Simulation summary

Task: estimate the DFT (PBE) result for CrWN2 in P-3m1 (remark: doubtful).
Answer: electronic density of states near the Fermi level (within about 0.2 eV) 0.650 states/eV per atom and mean carrier speed at the Fermi energy 4.600 10⁵ m/s

Q: What does r2SCAN meta-GGA give for L12 Pt3Sn in Pm-3m?
A: The electronic density of states near the Fermi level (within about 0.2 eV) is 0.281 states/eV per atom, the mean carrier speed at the Fermi energy is 3.243 10⁵ m/s and the melting point is 1314 K.
In experiments on it, the melting point is 1406 °C (approximate, congruent, thermal analysis).

Task: estimate the DFT (PBE) result for tetragonal CoRu3AgCd3 in P4mm.
Answer: electronic density of states near the Fermi level (within about 0.2 eV) 1.099 states/eV per atom, spin polarization near EF -3.57 % and maximum spin magnetic moment on a single atom 1.571 μ_B

Q: What does r2SCAN meta-GGA give for HfZrC2 in R-3m (+2.4% biaxial strain in the (11-20) plane)?
A: The electronic density of states near the Fermi level (within about 0.2 eV) is 0.128 states/eV per atom.

Task: estimate the DFT (PBE) result for tetragonal Ba2CoNiTe4 in P4mm.
Answer: electronic density of states near the Fermi level (within about 0.2 eV) 0.682 states/eV per atom, spin polarization near EF -9.14 % and maximum spin magnetic moment on a single atom 0.440 μ_B

Q: What does PBE+D3(BJ) give for trigonal TaMoS2Se2 in P3m1?
A: The electronic density of states near the Fermi level (within about 0.2 eV) is 0.437 states/eV per atom.

Task: estimate the LDA (VWN) result for Zr3Tl in Pm-3n.
Answer: electronic density of states near the Fermi level (within about 0.2 eV) 0.965 states/eV per atom

Task: estimate the DFT (PBE) result for Ta2MoRu3Si3 in Amm2 (remark: doubtful: the average over energy may be far from the value at the Fermi level itself, and can even change the other way).
Answer: electronic density of states near the Fermi level (within about 0.2 eV) 0.682 states/eV per atom

Q: What does revPBE give for trigonal PdPtS2 in P-3m1?
A: The electronic density of states near the Fermi level (within about 0.2 eV) is 0.423 states/eV per atom.

Q: What does DFT (PBEsol) give for NaSb in P4/mmm (+2% biaxial strain in the (001) plane, other dimensions held)?
A: The electronic density of states near the Fermi level (within about 0.2 eV) is 0.338 states/eV per atom, the mean carrier speed at the Fermi energy is 11.33 10⁵ m/s, the strain energy is 5.315 meV atom⁻¹ and the average in-plane stress (σxx + σyy)/2 (tensile > 0) is 1.965 GPa.

Task: estimate the rSCAN result for tetragonal MoWN2 in P4/mmm.
Answer: electronic density of states near the Fermi level (within about 0.2 eV) 0.768 states/eV per atom and mean carrier speed at the Fermi energy 5.169 10⁵ m/s

Q: What does DFT (PBE) give for CsW2P2 in I4/mmm (remark: doubtful)?
A: The electronic density of states near the Fermi level (within about 0.2 eV) is 0.141 states/eV per atom.

Task: estimate the DFT (PBE) result for rhombohedral GeSi7 in R3.
Answer: electronic density of states near the Fermi level (within about 0.2 eV) 0.098 states/eV per atom

Task: estimate the r2SCAN meta-GGA result for orthorhombic Ba2AuSbS4 in Pmmm.
Answer: electronic density of states near the Fermi level (within about 0.2 eV) 0.205 states/eV per atom

Q: What does DFT-LDA give for monoclinic Si5Ge2Sn3 in Cm (remark: doubtful: the k-mesh, or the interpolation on it, may be too coarse)?
A: The electronic density of states near the Fermi level (within about 0.2 eV) is 0.056 states/eV per atom.

Q: What does SCAN give for trigonal Ge3SiC2 in P3m1 (at 0.5 GPa)?
A: The electronic density of states near the Fermi level (within about 0.2 eV) is 0.267 states/eV per atom.

Task: estimate the PBE+D3(BJ) result for rhombohedral cadmium germanium nitride (CdGeN2) in R3m (at 12 GPa) (remark: doubtful).
Answer: electronic density of states near the Fermi level (within about 0.2 eV) 0.086 states/eV per atom

Task: estimate the PBE+D3(BJ) result for monoclinic TaPtS4 in P2/m (at 1 GPa).
Answer: electronic density of states near the Fermi level (within about 0.2 eV) 0.565 states/eV per atom

Task: estimate the WC result for RuH3 in R-3c (at 12 GPa).
Answer: electronic density of states near the Fermi level (within about 0.2 eV) 0.216 states/eV per atom and maximum spin magnetic moment on a single atom 0.000 μ_B

Q: What does DFT (PBEsol) give for orthorhombic Hf2ZrTiN4 in Cmmm (+3.6% shear strain between [001] and [010])?
A: The electronic density of states near the Fermi level (within about 0.2 eV) is 0.355 states/eV per atom, the strain energy is 5.951 meV atom⁻¹ and the shear stress σs is 4.943 GPa.

Q: What does DFT (PBE) give for tetragonal TaTiAl2 in I4/mmm?
A: The electronic density of states near the Fermi level (within about 0.2 eV) is 0.637 states/eV per atom and the mean carrier speed at the Fermi energy is 3.881 10⁵ m/s.

Task: estimate the DFT (PBE) result for fcc titanium (+1.5% biaxial strain in the (110) plane).
Answer: electronic density of states near the Fermi level (within about 0.2 eV) 1.756 states/eV per atom, mean carrier speed at the Fermi energy 3.297 10⁵ m/s, strain energy 3.028 meV atom⁻¹ and average in-plane stress (σxx + σyy)/2 (tensile > 0) 2.652 GPa

Q: What does PBE+D3(BJ) give for monoclinic WMoC2O2 in Cm (+1% uniaxial strain along [010])?
A: The electronic density of states near the Fermi level (within about 0.2 eV) is 0.308 states/eV per atom, the strain energy is 1.288 meV atom⁻¹ and the uniaxial stress (+ tensile, − compressive) is 4.179 GPa.

Q: What does r2SCAN meta-GGA give for monoclinic NbReSi4 in C2/m (+2.4% biaxial strain in the (001) plane)?
A: The electronic density of states near the Fermi level (within about 0.2 eV) is 0.186 states/eV per atom.

Task: estimate the revPBE result for rhombohedral CrTiCN in R3m (+2% biaxial strain in the (0001) plane) (remark: not the ground state).
Answer: electronic density of states near the Fermi level (within about 0.2 eV) 0.574 states/eV per atom, mean carrier speed at the Fermi energy 3.014 10⁵ m/s, spin polarization near EF 43.27 % and maximum spin magnetic moment on a single atom 1.958 μ_B

Q: What does DFT (PBE) give for tetragonal BaCaV2O6 in P4/mmm (no spin)?
A: The electronic density of states near the Fermi level (within about 0.2 eV) is 0.351 states/eV per atom and the energy relative to the solution obtained from ferromagnetic initial spins is 8.62 meV per V atom.

Q: What does DFT (PBE) give for tetragonal CsLaIrO4 in I4mm?
A: The electronic density of states near the Fermi level (within about 0.2 eV) is 0.689 states/eV per atom.

Task: estimate the r2SCAN meta-GGA result for monoclinic TiPt2NiSi4 in Pm.
Answer: electronic density of states near the Fermi level (within about 0.2 eV) 0.519 states/eV per atom

Task: estimate the DFT (PBEsol) result for monoclinic IrNi3Ge2Si2 in Pm (+3% biaxial strain in the (001) plane, other dimensions held).
Answer: electronic density of states near the Fermi level (within about 0.2 eV) 0.315 states/eV per atom, strain energy 27.27 meV atom⁻¹ and average in-plane stress (σxx + σyy)/2 (tensile > 0) 10.62 GPa

Q: What does DFT (PBEsol) give for trigonal NiZnInSb in P3m1?
A: The electronic density of states near the Fermi level (within about 0.2 eV) is 0.397 states/eV per atom and the mean carrier speed at the Fermi energy is 7.668 10⁵ m/s.

Q: What does LAK give for orthorhombic silicon carbide (SiC) in Pmma?
A: The electronic density of states near the Fermi level (within about 0.2 eV) is 0.188 states/eV per atom and the mean carrier speed at the Fermi energy is 8.652 10⁵ m/s.

Q: What does DFT (PBEsol) give for cubic MoCo2 in Fd-3m (+1.5% uniaxial strain along [001], other dimensions held)?
A: The electronic density of states near the Fermi level (within about 0.2 eV) is 1.631 states/eV per atom, the spin polarization near EF is -25.48 %, the maximum spin magnetic moment on a single atom is 0.678 μ_B, the strain energy is 3.335 meV atom⁻¹ and the uniaxial stress (+ tensile, − compressive) is 6.157 GPa.